{"formula": "Ag₂Au₂Zn₅", "sg": "No. 12", "xc": "r2SCAN meta-GGA", "permittivity at 633 nm (ε1)": -19, "permittivity at 633 nm (ε2)": 15}
{"formula": "Au₆Zn₅Sn", "sg": "No. 10", "xc": "r2SCAN meta-GGA", "electrons per atom (filled shells, Sn 5p)": 3.3, "band centre from the Fermi level (filled shells, Sn 5p) [eV]": -4.12}
{"formula": "Pd2ZrSn", "sg": "Fm-3m", "case": "119Sn Mössbauer spectrum", "xc": "r2SCAN meta-GGA", "isomer shift against CaSnO3 or SnO2 (Sn) [mm/s]": 1.37, "quadrupole splitting (Sn) [mm/s]": 0.00}
{"formula": "NbO(PO₄)", "sg": "No. 85", "xc": "r2SCAN meta-GGA", "bulk over shear modulus": 1.02, "longitudinal sound speed [km/s]": 5.90, "transverse sound speed [km/s]": 3.85, "mean sound speed [km/s]": 4.22, "Debye temperature [K]": 547, "minimum lattice thermal conductivity [W/(m K)]": 1.4}
{"formula": "CaAl₂Cl₈", "sg": "No. 142", "xc": "r2SCAN + spin-orbit coupling", "valence spin splitting [meV]": 0.00, "valence spin splitting coefficient α [eV Å]": 0.00, "conduction spin splitting [meV]": 0.00, "conduction spin splitting coefficient α [eV Å]": 0.00}
{"formula": "MnInBr₂Cl", "sg": "No. 11", "xc": "r2SCAN+U+rVV10", "mean Bader charge (Mn) [e]": 1.37, "mean Bader charge (In) [e]": 0.77, "mean Bader charge (Br) [e]": -0.70, "mean Bader charge (Cl) [e]": -0.75}
{"formula": "LaCuZn₃", "sg": "No. 63", "xc": "r2SCAN meta-GGA", "volume [Å³/atom]": 18.8}
{"formula": "In₂SiTe₆", "sg": "No. 15", "xc": "r2SCAN+rVV10", "volume [Å³/atom]": 37.4}
{"formula": "RbFe(SO4)2", "sg": "P-3", "xc": "r2SCAN+U", "field gradient Vzz (S) [×10²¹ V/m²]": -3.05, "field gradient's asymmetry (S)": 0.00, "quadrupole coupling size (S) [MHz]": 5.11, "highest NQR line (S) [MHz]": 2.56}
{"formula": "YHfRh", "sg": "No. 12", "xc": "r2SCAN meta-GGA", "mean Bader charge (Y) [e]": 1.47, "mean Bader charge (Hf) [e]": 0.72, "mean Bader charge (Rh) [e]": -2.19}
{"formula": "YFe2O4", "sg": "P-1", "xc": "r2SCAN+U", "electron mass (at 9° from [011]) [m_e]": 34}
{"formula": "Sc₂Te₃", "sg": "No. 167", "xc": "r2SCAN + spin-orbit coupling", "valence split off energy [eV]": 0.95, "valence spin splitting [meV]": 0.00, "valence spin splitting coefficient α [eV Å]": 0.00, "conduction spin splitting [meV]": 0.00, "conduction spin splitting coefficient α [eV Å]": 0.00}